Calculated properties

* CuPt2ScO6 (space group #65): r2SCAN meta-GGA atomic volume 11.3 Å3/atom
* MnSi2Bi (space group #123): r2SCAN+rVV10 atomic volume 17.0 Å3/atom
* CaZn2CoTe4 (space group P-1): r2SCAN meta-GGA atomic volume 28.4 Å3/atom
* CsPdF4 (space group #15): r2SCAN meta-GGA atomic volume 17.3 Å3/atom
* Mn3CoH (space group #123): r2SCAN meta-GGA atomic volume 11.1 Å3/atom
* NiTi2NbN5 (space group #2): r2SCAN meta-GGA atomic volume 10.7 Å3/atom
* Zn3NiS5 (space group P21): r2SCAN+rVV10 atomic volume 18.2 Å3/atom
* CsKCu4F12 (space group I-4m2): r2SCAN meta-GGA atomic volume 14.5 Å3/atom